The (212) surface of Hf7N8 in P-1 was studied in r2SCAN, where its electron work function equals 2.19 eV.
Within r2SCAN, tetragonal Pt2 Re1 Rh2 (105) in I4/mmm is found to have a surface energy σ of 2.15 J m⁻².
Within r2SCAN, DyNbO4 in I41/a (remark: 4f moments left out) is found to have a total magnetic moment per atom of 0.00 μB per atom.
hexagonal Cu3 Zn1 in P6̄m2 was studied in r2SCAN, where its density equals 8.89 g cm⁻³, its energy above the lowest-energy combination of other phases equals 51 meV per atom, its E_coh equals 3.31 eV per atom and its N(EF) equals 0.31 per eV per atom.
Within r2SCAN, MnPd5 in P-62m is found to have a bulk modulus B0 of 168 GPa.
Within r2SCAN, cubic Ca1 H6 Ir1 Na1 in F4̄3m is found to have a total magnetic moment per atom of 0.00 μB per atom.
Within PBEsol, A15 Nb₃Ga is found to have a shear modulus of 44 GPa and a tensile modulus of 121 GPa.
orthorhombic Ag3 As1 S4 in Pmn2₁ (gap: HSE06, wavelength: 589, thickness: 500) was studied in r²SCAN+rVV10 with independent particles and HSE06's gap, at long wavelengths, where its independent-particle refractive index in the long-wavelength limit equals 2.67 and its independent-particle birefringence Δn in the long-wavelength limit equals 0.042.
Pm2O3 in Ia-3 was studied in HSE06 (remark: 4f levels left out), where its calculated band-gap energy equals 5.19 eV.
Sc3Al5O12 in Ia-3d was studied in GW (G₀W₀@r²SCAN), where its calculated band-gap energy equals 7.02 eV.
L11 NiCu was studied in r2SCAN, where its shear modulus equals 81 GPa and its tensile modulus equals 213 GPa. In experiments on Cu0.5Ni0.5 (alloy, Fm-3m), the Young's modulus is 200 GPa (film, homogeneous annealed foil, (111) texture, in-plane, microtensile test).
orthorhombic H2 Sn3 Ti7 in Cmmm was studied in r2SCAN, where its average volume per atom equals 15.3 Å³/atom.
Within HSE06, cubic Au1 In1 Zr1 in F4̄3m is found to have a calculated band-gap energy of 0.68 eV.
Within r²SCAN+DMFT at 600 K with a fixed double counting, hexagonal B1 Fe4 Lu1 in P6/mmm is found to have a DMFT magnetic-ion character of the band-edge states (lesser of the two edge values, 0 if there is no gap or a broad band defines it) of 0.00 % and a site-averaged persistent magnetic moment μ_Fe in DMFT of 1.06 Bohr magnetons.
L12 Fe₃Ga (221) in Pm3̄m was studied in r2SCAN, where its surface energy σ equals 2.21 J m⁻².
The (102) surface of CaNi2GeSb in I4mm (no spin) was studied in r2SCAN, where its surface energy σ equals 0.89 J m⁻².